DFT results

crystal; space group; system; method; result
Ge1 S1 Y1; #129; -; r2SCAN+rVV10; E_form -1.56 eV atom⁻¹
TiGeF6; P1; (001) surface; r2SCAN meta-GGA; surface energy 0.03 J m⁻²
La6 O6 Se3 Te2 Zn2; #119; -; evGW0; theoretical bandgap 3.09 eV
SrCaNi2B2N2; P21/m; -; r2SCAN+rVV10; net magnetization 0.00 Bohr magnetons per atom